| formula | symmetry | case | functional | result |
|---|---|---|---|---|
| KLaHf2O6 | P4/mmm | - | PBE+rVV10L | volume 13.9 A^3/atom |
| CsCl-type RuAl | - | +1% biaxial strain in the (111) plane | PBE | average DOS within approximately ±0.2 eV of the Fermi level 0.797 states/eV per atom; mean carrier speed at the Fermi energy 5.532 10⁵ m/s |
| WGe3O8 | C2 | on the lattice of WSi3O8 | PBE | calculated Eg^dir 1.035 eV |
| MnHg2TeO6 | P-1 | - | r2SCAN | calculated k-mesh bandgap (can be wider than the actual bandgap, values under 0.1 eV given as 0) 0.12 eV |